TaPbSeS in P31m by DFT (LDA) → energy of mixing from TaPbSe2 and TaPbS2 in the P-6m2 structure -1.294 meV/atom
Ta3Pb3SeS5 in P31m by DFT (LDA) → energy of mixing from TaPbSe2 and TaPbS2 in the P-6m2 structure 1.261 meV/atom